formula & space group & theory & crystal density [g cm⁻³] & energy relative to competing phases [meV per atom] & cohesive energy [eV/atom] & DOS at the Fermi level [per eV per atom] \\
\hline
C2 Co1 La1 & #38 & r2SCAN & 6.77 & 21 & 6.26 & 0.30 \\